First-principles data

crystal	symmetry	case	theory	remark	result	measured
Nb2VC	#194	-	DFT (PBE)	not the ground state	density of states within about 0.2 eV of the Fermi level 0.837 states/eV per atom; spin polarisation near the Fermi level 8.18 %; largest spin moment on one atom 1.310 μB	-
B3 aluminum phosphide	-	-0.8% biaxial strain in the (110) plane	GW (G0W0 from LDA)	-	calculated band gap 2.29 eV	unstrained AlP (F-43m): band gap 2.45 eV (300 K)